Calculated properties

Task: estimate the r2SCAN result for ZnYScAl (F-43m).
Answer: calculated density 4.466 g cm⁻³, mean nearest-neighbour distance 3.012 Å, lattice parameter a 6.955 Å and ⟨d$_{NN}$⟩ (Zn site, 8-fold coordination) 3.012 Å

Q: What does PBEsol give for cubic AlO$_{6}$Pb$_{2}$Ta (Fm$\bar{3}$m) (remark: without LO-TO splitting)?
A: The highest Γ-point phonon frequency is 823 cm⁻¹.

Task: estimate the SevenNet-l3i5 (machine-learned potential) result for tetragonal GaPPt$_{5}$ (P4/mmm) (uniaxially strained by -4.5% along [110], zero transverse strain).
Answer: E$_{strain}$ 35.26 meV/atom and uniaxial stress (+ tensile, − compressive) -17.76 GPa

Task: estimate the r2SCAN result for NbRuMo (P3m1).
Answer: calculated density 10.24 g cm⁻³, mean nearest-neighbour distance 2.704 Å, lattice parameter a 4.420 Å, unit-cell edge length c 2.780 Å and ⟨d$_{NN}$⟩ (Ru site, 8-fold coordination) 2.738 Å

Q: What does PBEsol+DMFT give for cubic HfK$_{2}$O$_{6}$Ru (Fm$\bar{3}$m)?
A: The calculated VBM–CBM gap is 0.00 eV.

Q: What does PBEsol+DMFT give for half-Heusler TiPtGe (F-43m) (-1.6% biaxial strain in the (001) plane)?
A: The highest long-lived on-site d-electron moment in the paramagnetic (PM) phase is 0.021 Bohr magnetons and the largest instantaneous d-shell magnetic moment is 1.574 Bohr magnetons.

Q: What does HSE06 give for TiIr7 (Fm-3m)?
A: The bulk modulus K is 366 GPa.

Task: estimate the PBEsol result for tetragonal Al$_{5}$NiRu$_{4}$ (P4/mmm).
Answer: lowest optical phonon frequency at Γ (imaginary shown as negative) 84.79 cm⁻¹, phonon-induced electrical resistivity parallel to the basal plane at room temperature 9.145 micro-ohm cm, 300 K lattice-scattering resistivity along c 17.89 micro-ohm cm, λ 0.324 and electron mean free path at room temperature 8.582 nm